{"formula": "heavily cadmium-doped 3C-SiC (F-43m, doping concentration 1.5×10²¹ cm⁻³, 3.12% Si-site substitution)", "case": "periodic array of neutral dopants, at the undoped r2SCAN lattice, no spin-orbit coupling", "xc": "LAK on r2SCAN geometries", "remark": "not checked against measurements; the valence band edge is ill-defined", "theoretical mean energy of the second-lowest minority-spin impurity band in the gap (above the valence band edge) [eV]": 0.80, "theoretical bottom of the second-lowest minority-spin impurity band in the gap (above the valence band edge) [eV]": 0.72, "theoretical top of the second-lowest minority-spin impurity band in the gap (above the valence band edge) [eV]": 0.90, "filling of the second-lowest minority-spin impurity band in the gap [%]": 4, "share on Cd of the second-lowest minority-spin impurity band in the gap [%]": 18, "share on Cd's neighbors of the second-lowest minority-spin impurity band in the gap [%]": 39}
{"formula": "Si₃Ge (P-4m2) with a substitutional Cd concentration of 7.5×10²⁰/cm³ (6.25% of Ge lattice sites)", "case": "ordered alloy, periodic array of neutral dopants, at the undoped r2SCAN lattice, no spin-orbit coupling", "xc": "HSE06 on r2SCAN geometries", "remark": "not checked against measurements; its carriers are neither clearly free nor bound; the valence band edge is ill-defined", "theoretical mean energy of the second-lowest minority-spin impurity band in the gap (above the valence band edge) [eV]": 0.42, "theoretical bottom of the second-lowest minority-spin impurity band in the gap (above the valence band edge) [eV]": 0.19, "theoretical top of the second-lowest minority-spin impurity band in the gap (above the valence band edge) [eV]": 0.56, "filling of the second-lowest minority-spin impurity band in the gap [%]": 6, "share on Cd of the second-lowest minority-spin impurity band in the gap [%]": 15, "share on Cd's neighbors of the second-lowest minority-spin impurity band in the gap [%]": 27}